r2SCAN meta-GGA predicts that the (20-1) surface of NpTi2O6 [C2/m] (remark: on (20−1), C next to Ti, H to O and Ti) has a kinetic barrier to dissociative adsorption of CH₄ gas with the r2SCAN meta-GGA of 1.237 eV, a r2SCAN activation energy for dissociation of adsorbed CH₄ of 1.34 eV and a r²SCAN transition state energy for dissociative chemisorption of CH₄ of 1.24 eV.